{"formula": "Bi3SbSe6", "sg": "P21/m, No. 11", "case": "(010)-oriented surface, 4.1 Å thick film", "xc": "HSE12s", "ionisation energy [eV]": 5.76}
{"formula": "LaPd2SbP", "sg": "Cmme, No. 67", "case": "Li replacing Pd (5-fold site), substituted fraction x = 1/12", "xc": "DFT-r2SCAN", "a [Å]": 6.407, "b [Å]": 6.414, "c-axis lattice parameter [Å]": 10.00, "⟨d⟩ from the doped site to its 5 NNs [Å]": 2.531, "per-atom volume change ΔV/V0 [%]": 0.080}
{"formula": "Zr2NbCN2", "sg": "I4/mmm, No. 139", "case": "(110)-oriented surface, 9.0 Å thick film", "xc": "DFT-HSE06", "vacuum work function [eV]": 2.40}
{"formula": "Ca3Cu", "sg": "P4/mmm, No. 123", "xc": "DFT-HSE06", "electronic density of states near the Fermi level (within about 0.4 eV) [states/eV per atom]": 0.759}
{"formula": "Y6Rh5Pd", "sg": "Cmmm, No. 65", "xc": "DFT-r2SCAN", "electronic density of states near the Fermi level (within about 0.4 eV) [states/eV per atom]": 0.473}
{"formula": "Ga3NAsSb", "sg": "Cm, No. 8", "case": "neutral Ga vacancy (site 1 of 3), 36-atom supercell", "xc": "DFT-r2SCAN", "electronic density of states near the Fermi level (within about 0.4 eV) [states/eV per atom]": 0.167}
{"formula": "PtBiSe", "sg": "P213, No. 198", "xc": "r²SCAN+SOC", "calculated Eg [eV]": 0.00, "experiment": "PtBiSe (pyrite type): band gap = 0 eV (a metal, no gap)"}
{"formula": "AgNi2GaF8", "sg": "Cmmm, No. 65", "case": "neutral F vacancy (3-fold site), 24-atom supercell", "xc": "r²SCAN+rVV10", "total magnetic moment per cell [Bohr magnetons]": 7, "largest single-site spin moment (m_max) [Bohr magnetons]": 1.732}
{"formula": "ordered W0.5Mo0.5AlN2", "sg": "P3m1, No. 156", "case": "C replacing N (next to 4 Al), substituted fraction x = 1/16", "xc": "DFT-r2SCAN", "a [Å]": 3.045, "c-axis lattice parameter [Å]": 11.23, "⟨d⟩ from the doped site to its 4 NNs [Å]": 1.864, "per-atom volume change ΔV/V0 [%]": 1.318}
{"formula": "Ba2IrAuGe", "sg": "P4/nmm", "case": "(110) surface, 4.3 Å film", "xc": "HSE12s", "vacuum work function [eV]": 2.92}
{"formula": "Ta6Nb5", "sg": "C2/m", "case": "(100) surface, 5.9 Å film", "xc": "r²SCAN+rVV10", "remark": "doubtful: it includes the strain energy of another functional's geometry", "surface energy σ [J m⁻²]": 3.03}
{"formula": "CaCoMnGe2", "sg": "I-4m2, No. 119", "case": "neutral Co vacancy, 25-atom supercell", "xc": "DFT (LDA)", "electronic density of states near the Fermi level (within about 0.4 eV) [states/eV per atom]": 0.644, "electron spin polarization in an energy window around EF [%]": -0.78, "total magnetic moment per cell [Bohr magnetons]": 13.63, "largest single-site spin moment (m_max) [Bohr magnetons]": 3.232}
{"formula": "LaAuS2", "sg": "Pc, No. 7", "case": "As replacing S (next to 2 Au), substituted fraction x = 1/16", "xc": "optB88-vdW", "remark": "doubtful: the result may have an error that comes from the set-up or the analysis", "largest single-site spin moment (m_max) [Bohr magnetons]": 0.272}
{"formula": "ordered In0.6Ga0.4P0.8Sb0.2", "sg": "R3m, No. 160", "case": "(11-20)-oriented surface, 6.2 Å thick film", "xc": "DFT-r2SCAN", "ionisation energy [eV]": 5.34}
{"formula": "zinc silicate phase II", "xc": "CAM-B3LYP", "calculated widest gap in the density of states around EF [eV]": 7.965, "calculated E_gap (HOMO-LUMO) [eV]": 7.965, "experiment": "Zn2SiO4 (willemite, R-3): band gap = 5.4 eV"}
{"formula": "SrMg2InGe", "sg": "I4mm, No. 107", "case": "(100)-oriented surface, 9.1 Å thick film", "xc": "HSEsol", "remark": "doubtful: it includes the strain energy of another functional's geometry", "surface energy σ [J m⁻²]": 0.90}
{"formula": "In2Al2AsSb3", "sg": "P1", "case": "neutral Al vacancy (next to 2 As and 2 Sb), 32-atom cell", "xc": "DFT-r2SCAN", "average outward movement of the atoms coordinating the defect site [Å]": -0.145, "largest displacement magnitude among host-lattice atoms [Å]": 0.344}
{"formula": "CsAlTe2", "sg": "C2/c, No. 15", "case": "(001)-oriented surface, 11.9 Å thick film", "xc": "sX-LDA", "calculated Eg [eV]": 2.57}
{"formula": "CaTcF6", "sg": "Fm-3m, No. 225", "xc": "DFT (LDA)", "electronic density of states near the Fermi level (within about 0.2 eV) [states/eV per atom]": 1.814}
{"formula": "Al2GeO5", "sg": "Cmcm", "case": "(001) surface, 9.4 Å film", "xc": "MACE-MPA-0 (machine-learned potential)", "surface energy σ [J m⁻²]": 1.38}
{"formula": "zinc-blende magnesium sulfide", "case": "neutral S interstitial, 54-atom supercell", "xc": "DD-RSH-CAM", "calculated widest gap in the density of states around EF [eV]": 4.759, "calculated E_gap (HOMO-LUMO) [eV]": 4.759}
{"formula": "MnNi3", "sg": "P63/mmc, No. 194", "xc": "OFR2", "electronic density of states near the Fermi level (within about 0.4 eV) [states/eV per atom]": 1.004, "electron spin polarization in an energy window around EF [%]": -15.77, "largest single-site spin moment (m_max) [Bohr magnetons]": 3.436, "experiment": "MnNi3 (Pm-3m): ordered moment = 3.18 μB (for Mn, ordered alloy, average Mn moment)"}
{"formula": "TiMnSb", "sg": "P4/nmm", "case": "(100) surface, 10.2 Å film", "xc": "BLYP", "remark": "doubtful: it includes the strain energy of another functional's geometry", "surface energy σ [J m⁻²]": 1.00}
{"formula": "ordered AlP0.75As0.125Sb0.125", "sg": "Amm2, No. 38", "case": "neutral As on the P site (site 3 of 3), 32-atom supercell", "xc": "MVS", "calculated widest gap in the density of states around EF [eV]": 1.470, "calculated E_gap (HOMO-LUMO) [eV]": 1.470}